Crystal; Space group; Case; Functional; Result; lab value
W2IrRu; Cmmm, #65; -; DFT (PBEsol); "transverse speed of sound in a polycrystal 3.047 km/s; elastic Debye temperature 413.4 K"; -
InAl4As2Sb3; Cm, #8; +1% [010] uniaxial strain; DFT (r2SCAN); volume 28 Å³/atom; -
SnSi2CGe2; Imm2, #44; -; hybrid DFT (HSE06); volume 19 Å³/atom; -
aluminum antimonide (AlSb); F-43m, #216; +2% biaxial strain parallel to (111); HSEsol; computed band gap 1.4 eV; unstrained AlSb (cubic, F-43m): band gap = 1.62 eV (298 K)